First-principles data

Hf3Ta3NbC7 [P1], neutral point defect Va_Hf (site 3 of 3), 28-atom cell, from the pure elements
functional: HSE06
remark: doubtful: it includes the strain energy of another functional's geometry
formation energy E_f: 6.81 eV

ordered ScSe0.25S0.75 [Cmmm], neutral point defect S_Se, 32-atom cell, from the pure elements
functional: PBEsol
formation energy E_f: -0.57 eV

Co2HfSi2 [I4/mmm], Y substituting for Hf, 1 in 5
functional: r2SCAN
density of states within about 0.4 eV of the Fermi energy: 0.488 states/eV per atom

SrMgZn2F8 [Cmmm], point defect Al_Zn, 1 in 8
functional: HSE06
remark: doubtful: a missing or small moment may come from starting with too little spin, or none
computed largest gap near EF: 6.362 eV
computed electronic gap between occupied and empty levels: 0.000 eV